DFT-r2SCAN run on C5Sc3Ti3 (Cm, No. 8) (remark: the magnetic order is undecided) finished: magnetic moment = 0.09 Bohr magnetons per atom
DFT-HSE06 run on CrTi3O8 (Cmmm) finished: magnetic moment = 0.00 Bohr magnetons per atom
DFT-r2SCAN run on Ta2WC2 (Immm) finished: magnetic moment = 0.00 Bohr magnetons per atom
DFT-PBEsol run on Hf3Re3N (Fd-3m) finished: magnetic moment = 0.00 Bohr magnetons per atom
DFT-r2SCAN run on BCo6P3Pt18 (Pmmm, No. 47) finished: magnetic moment = 0.60 Bohr magnetons per atom
DFT-r2SCAN run on As2BaNi2O8 (R-3, No. 148) finished: magnetic moment = 0.00 Bohr magnetons per atom
DFT-r2SCAN run on Cs2SnTe3 (P-1, No. 2) finished: magnetic moment = 0.00 Bohr magnetons per atom
DFT-r2SCAN run on Ga3Ge4Ni3 (Im-3m, No. 229) finished: magnetic moment = 0.00 Bohr magnetons per atom
DFT-r2SCAN run on Bi18IrO36Y5 (P-3, No. 147) finished: magnetic moment = 0.00 Bohr magnetons per atom
DFT-r2SCAN run on AlPt5Zr (Cmmm, No. 65) finished: magnetic moment = 0.00 Bohr magnetons per atom
DFT-HSE06 run on Cs9AlTe2F8 (P-3m1) finished: magnetic moment = 0.00 Bohr magnetons per atom
DFT-HSE06 run on LiCuZnTe2 (R3m) finished: magnetic moment = 0.00 Bohr magnetons per atom
DFT-r2SCAN run on C5Mo6 (P63/mmc, No. 194) finished: magnetic moment = 0.00 Bohr magnetons per atom
DFT-PBEsol run on Hf5Ir3B (P63/mcm) finished: magnetic moment = 0.00 Bohr magnetons per atom
r2SCAN+rVV10 run on In14Se24Te6Zn9 (C2, No. 5) finished: magnetic moment = 0.00 Bohr magnetons per atom
DFT-r2SCAN run on AlNOZn (P41, No. 76) finished: magnetic moment = 0.00 Bohr magnetons per atom
DFT-r2SCAN run on gallium(II) sulfide (Pnnm, No. 58) finished: magnetic moment = 0.00 Bohr magnetons per atom
DFT-r2SCAN run on AlGd3S6 (Cmc21, No. 36) (remark: the magnetic order is undecided) finished: magnetic moment = 0.00 Bohr magnetons per atom
DFT-r2SCAN run on Sb8Se8Ta41 (C2, No. 5) finished: magnetic moment = 0.00 Bohr magnetons per atom
r2SCAN+U run on Cr7IrO32Ta8 (P-1, No. 2) (remark: the magnetic order is undecided) finished: magnetic moment = 0.06 Bohr magnetons per atom
DFT-r2SCAN run on Be2SnGeP4 (I-4) finished: magnetic moment = 0.00 Bohr magnetons per atom
DFT-r2SCAN run on Nb2Ni5Cu (Pmm2) finished: magnetic moment = 0.00 Bohr magnetons per atom
DFT-r2SCAN run on Zr4C2O3 (R-3m) finished: magnetic moment = 0.00 Bohr magnetons per atom
DFT-r2SCAN run on ordered Ba0.2Sr0.8O (R3m, No. 160) finished: magnetic moment = 0.00 Bohr magnetons per atom